Simulation summary

a Si dangling bond (backed by three Si) with added Cl near the interface of HfSiO4 on Si(001), 0.7 Å into the Si from interface 1, the upper (001) face of Si against HfSiO4 by HISS (remark: one site in one model; the site was built around H, so may be tight; a lower structure may be missing; not checked against measurements) → Cl binding energy at fixed charge state q = 0 (free-atom reference, positive = bound) 3.41 eV, E_bind (isolated Cl atom reference, EF = E_VBM(Si), > 0 if bound) 3.16 eV, chlorine binding energy referenced to the free atom for a Fermi level in the middle of the silicon band gap (positive when bound) 3.41 eV, BE relative to gas-phase atomic Cl (EC − EF = 0 in Si, positive = favorable binding) 3.29 eV
near-interface V_O plus Cl for SiO2 on Si(001) (interface model 2), 0.8 Å deep in Si, measured from interface 1 by r²SCAN (remark: one site in one model; the passivant doesn't stay bonded at the defect; its rebonding leaves an atom further out short of a bond; its depth differs with its charge; not checked against measurements) → Cl binding energy at fixed charge state q = 0 (free-atom reference, positive = bound) 1.80 eV
V_O–Cl complex near the a-SiO2/β-Ga2O3(-201) interface, β-Ga2O3, d = 1.0 Å from interface 1 by HISS (remark: one site in one model; not checked against measurements) → Cl binding energy at fixed charge state q = +1 (free-atom reference, positive = bound) 4.27 eV, Cl binding energy at fixed charge state q = 0 (free-atom reference, positive = bound) 2.40 eV, binding energy (positive if bound) relative to a free Cl atom (Fermi level at the VBM of β-Ga2O3) 0.98 eV, binding energy (positive if bound) relative to a free Cl atom (Fermi level at mid-gap of β-Ga2O3) 3.65 eV, binding energy (positive if bound) relative to a free Cl atom (Fermi level at the CBM of β-Ga2O3) 2.47 eV
an O vacancy with added Cl near the interface of orthorhombic Hf0.5Zr0.5O2(100) on amorphous Al2O3, 0.0 Å into the amorphous Al2O3 from interface 1 by HISS (remark: one site in one model; a lower structure may be missing; not checked against measurements) → Cl binding energy at fixed charge state q = +2 (free-atom reference, positive = bound) 0.07 eV, binding energy (positive if bound) relative to a free Cl atom (Fermi level at the VBM of orthorhombic Hf0.5Zr0.5O2) 1.12 eV, binding energy (positive if bound) relative to a free Cl atom (Fermi level at mid-gap of orthorhombic Hf0.5Zr0.5O2) 1.30 eV